DFT results

W atom at the [1$\bar{2}$10]-axis symmetric tilt grain boundary on the (10$\bar{1}$2) plane of hcp Ru, on a Ru site at a distance of 1.3 Å from the grain boundary plane, 1 solute atom per 0.69 nm² of boundary by DFT-r2SCAN (remark: this method missed its lab check) -> segregation energy ΔE$_{seg}$ from a bulk Ru substitutional site (negative if bound) -0.14 eV